Relaxed structures from a DFT study of the reaction O-H* + O-SiH(NMe2)2* → (O)2SiH(NMe2)* + HNMe2 (later ligand exchange; following O-H* + SiH(NMe2)3 → O-SiH(NMe2)2* + HNMe2; the grafted Si is bonded to one O of the surface) on hydroxylated α-Al2O3(0001), with 15.3 bridging OH per nm²

They can include metastable forms and reference structures, such as a clean host or a free molecule. Learned potentials proposed many of the starting structures, and made any amorphous part.

A slab (Al49C2H26NO84Si), relaxed in r2SCAN+rVV10 with the first 35 atoms held:
163
Lattice="12.5758 0 0 -6.2879 10.891 0 0 0 25" pbc="T T F"
Al 0.001 0 6
Al 8.085 1.556 6
Al 3.594 3.112 6
Al -0.897 4.668 6
Al 7.187 6.224 6
Al 2.696 7.78 6
Al -1.796 9.335 6
O 11.002 0.59 6.137
O 1.299 1.069 6.137
O 3.871 1.453 6.137
O 6.511 2.146 6.137
O 9.383 2.625 6.137
O -0.621 3.009 6.137
O 2.019 3.702 6.137
O 4.892 4.181 6.137
O 7.464 4.565 6.137
O -2.472 5.258 6.137
O 0.401 5.737 6.137
O 2.972 6.121 6.137
O 5.612 6.814 6.137
O -4.091 7.293 6.137
O -1.519 7.677 6.137
O 1.121 8.369 6.137
O 3.994 8.848 6.137
O 6.565 9.233 6.137
O -3.37 9.925 6.137
O -0.498 10.404 6.137
O 2.074 10.788 6.137
Al 5.39 1.038 7.002
Al 0.899 2.594 7.002
Al 8.984 4.149 7.002
Al 4.492 5.705 7.002
Al 0.001 7.261 7.002
Al -4.49 8.817 7.002
Al 3.594 10.373 7.002
Al 2.696 0.518 7.282
Al 10.778 2.072 7.279
Al 6.289 3.63 7.282
Al 1.798 5.189 7.28
Al -2.694 6.744 7.279
Al 5.391 8.298 7.281
Al 0.899 9.857 7.282
O 4.275 0.073 8.288
O 6.786 0.562 8.281
O 9.598 0.932 8.278
O -0.214 1.617 8.278
O 2.296 2.115 8.284
O 5.105 2.493 8.286
O 7.87 3.175 8.282
O 10.381 3.668 8.273
O 0.615 4.045 8.282
O 3.376 4.729 8.285
O 5.89 5.221 8.276
O 8.701 5.598 8.275
O -1.117 6.292 8.274
O 1.399 6.787 8.279
O 4.205 7.151 8.279
O 6.976 7.844 8.274
O -3.086 8.343 8.276
O -0.282 8.716 8.285
O 2.472 9.401 8.28
O 4.992 9.892 8.271
O -4.771 10.269 8.278
Al -0.905 4.669 9.137
Al 7.191 6.221 9.142
Al 6.288 10.882 9.15
Al 8.086 1.552 9.159
Al 3.597 3.107 9.16
Al 2.695 7.786 9.16
Al -1.794 9.342 9.164
Al 5.39 1.044 9.627
Al 0.89 2.579 9.602
Al 8.977 4.142 9.611
Al 4.496 5.71 9.607
Al -0.003 7.282 9.605
Al -4.479 8.816 9.608
Al 3.586 10.369 9.611
O -0.63 3.211 10.45
O 5.819 6.698 10.44
O 3.805 8.734 10.439
O 6.569 9.449 10.448
O 8.36 0.128 10.458
O 11.19 0.463 10.463
O 1.111 0.962 10.475
O 3.867 1.698 10.487
O 6.691 2.05 10.476
O 9.2 2.518 10.471
O 2.203 3.592 10.468
O 4.691 4.095 10.492
O 7.467 4.788 10.464
O -2.286 5.136 10.458
O 0.196 5.649 10.45
O 2.95 6.329 10.456
O 8.325 7.185 10.454
O -1.514 7.899 10.466
O 1.304 8.236 10.504
O -3.176 9.811 10.469
O -0.68 10.301 10.478
Al 1.766 5.193 11.28
Al 2.703 0.519 11.377
Al 10.783 2.045 11.389
Al 6.288 3.646 11.405
Al -2.667 6.743 11.383
Al 5.401 8.284 11.37
Al 0.921 9.869 11.41
Al 8.066 1.592 11.74
Al -0.941 4.639 11.701
Al 7.207 6.255 11.705
Al -1.785 9.357 11.749
Al 6.257 10.854 11.725
Al 3.573 3.192 11.756
Al 2.713 7.775 11.751
O 0.625 4.314 12.522
O 4.283 7.341 12.517
O -4.753 10.444 12.548
O 4.054 0.013 12.615
O 6.929 0.475 12.585
O 9.608 1.091 12.561
O 2.383 2.062 12.623
O 5.092 2.701 12.603
O 7.653 3.119 12.633
O -2.03 3.516 12.609
O 6.035 5.167 12.586
O 8.737 5.761 12.558
O -1.313 6.161 12.621
H 4.569 6.421 12.625
O 6.811 7.774 12.592
O -2.904 8.216 12.62
H 7.561 8.388 12.608
O -0.245 9.007 12.638
O 2.308 9.32 12.599
O 5.118 9.741 12.575
H 3.066 9.928 12.633
H 4.822 0.606 12.659
O -0.436 1.471 12.652
H 0.417 1.917 12.7
H 8.396 3.745 12.664
O 3.115 4.689 12.689
H -0.481 6.644 12.666
H 1.026 3.473 12.759
O 1.66 6.658 12.806
H 0.166 8.256 13.068
H 5.365 9.367 13.424
H 7.155 0.133 13.452
H 9.783 1.3 13.477
H 2.741 1.76 13.463
H 5.288 2.938 13.509
H -1.648 3.278 13.457
H 6.326 4.946 13.473
H 8.895 6.021 13.466
H -2.524 7.954 13.462
H -4.553 10.538 13.478
Si 2.384 5.601 13.86
H 3.212 8.359 14.589
H 1.53 4.738 14.702
N 3.359 6.325 15.066
H 4.827 7.849 15.107
C 3.749 7.702 15.268
H 3.507 4.424 15.951
H 4.999 5.377 16.016
C 3.901 5.437 16.072
H 3.519 7.999 16.3
H 3.645 5.774 17.085
